{"compound": "CdZnO2", "space_group": "Pmc21", "method": "PET-OMat-S (machine-learned potential)", "remark": "without LO-TO splitting", "highest zone-center phonon [cm⁻¹]": 499}